DFT results

According to r2SCAN+rVV10, ThZr3Te (I4/mmm) has a magnetic moment per atom of 0.0 μB/atom.

At the r2SCAN level, lead zinc fluoride (Pb5Zn2F14) (P-1) shows a magnetic moment per atom of 0.0 μB/atom.

According to r2SCAN, Rb2Sn2O3 (R-3m) has a magnetic moment per atom of 0.0 μB/atom.

According to r2SCAN, Ta3Ir2Pd7 (C2/m) has a magnetic moment per atom of 0.0 μB/atom.

At the rev-vdW-DF2 level, silver palladium titanium oxide (Ag2PdTiO6) (C2/m) shows a magnetic moment per atom of 0.0 μB/atom.

At the r2SCAN level, vanadium rhenium ruthenium germanide (V3ReRu4Ge2) (R-3m) shows a magnetic moment per atom of 0.0 μB/atom.

According to r2SCAN, europium niobium fluoride (EuNbF6) (R-3m) has a magnetic moment per atom of 1.0 μB/atom.

At the r2SCAN level, L12 Pt3Zn (Pm-3m) shows a magnetic moment per atom of 0.0 μB/atom.

At the r2SCAN+rVV10 level, Cd4SiSe6 (Cc) shows a magnetic moment per atom of 0.0 μB/atom.

At the r2SCAN level, thorium iron germanide (ThFe2Ge2) (I4/mmm) shows a magnetic moment per atom of 0.0 μB/atom.

At the r2SCAN+rVV10 level, platinum(II,IV) oxide (Pt3O4) (Pm-3n) shows a magnetic moment per atom of 0.0 μB/atom.

According to r2SCAN+rVV10, B2 NiIn has a magnetic moment per atom of 0.0 μB/atom.

At the r2SCAN level, rhodium palladium germanide (RhPdGe2) (P21/c) shows a magnetic moment per atom of 0.0 μB/atom.

According to vdW-DF3-opt2, La2GeI2 (R-3m) has a magnetic moment per atom of 0.0 μB/atom.

At the r2SCAN+rVV10 level, Bi2Pd2Pt7Te6 (R3m) shows a magnetic moment per atom of 0.0 μB/atom.

At the r2SCAN+rVV10 level, Na3TcO5 (P4/nmm) shows a magnetic moment per atom of 0.0 μB/atom.